Within DFT (LDA), Zr3Te2S2Se2 [Cm] (remark: doubtful: the cell and its end members may not have kept one structure) is found to have an energy of mixing from Zr3S4Se2 and Zr3Te4Se2 in the Cm structure of 6.945 meV/atom. S1 Se2 Te3 Zr3 [Cm, monoclinic] was studied in DFT-r2SCAN (remark: doubtful: it includes the strain energy of another functional's geometry), where its energy of mixing from Zr3S4Se2 and Zr3Te4Se2 in the Cm structure equals 7.866 meV/atom.